First-principles data

r2SCAN gives CePdIn₂ (No. 63) a Ce 5d PDOS at EF (states/eV/Ce atom) of 0.95, a Ce 4f PDOS at EF (states/eV/Ce atom) of 0.37, a Pd 4d PDOS at EF (states/eV/Pd atom) of 0.16, an In 5s PDOS at EF (states/eV/In atom) of 0.070 and an In 5p PDOS at EF (states/eV/In atom) of 0.46.
r2SCAN predicts that B2 AuCd (Pm-3m) has a L* value of 92, a CIELAB a* (+ red, − green) of -3, a b* coordinate in CIELAB colour space of -2 and a chroma in the CIE L*a*b* colour space of 4.
r2SCAN+rVV10 predicts that BaPtBr₅ (No. 15) has a σ_abs/V for a small spherical nanoparticle in water at λ = 400–700 nm of 13 μm²/μm³ and a σ_abs/V for a small spherical nanoparticle in water at λ = 700–1350 nm of 13 μm²/μm³.
r2SCAN+U predicts that FrTi₃F₉ (No. 12) has a shortest Ti–F distance of 1.99 Å and a shortest Fr–F distance of 3.31 Å.
r2SCAN+rVV10 gives K4Y3PuSe8 (R-3m) a μ_0M_s of 0.13 T.
r2SCAN predicts that Cr₅Ga (No. 65) has a heat of formation of -0.03 eV per atom.
r2SCAN+U predicts that K₂InMoF₆ (No. 59) has a site-projected magnetic moment of Mo of 1.69 μB.
r2SCAN predicts that TmFe₂B₂ (No. 139) has an optical reflectivity R at 450 nm of 50 %, an optical reflectivity R at 550 nm of 55 %, an optical reflectivity R at 633 nm of 53 % and an optical reflectivity R at 650 nm of 52 %.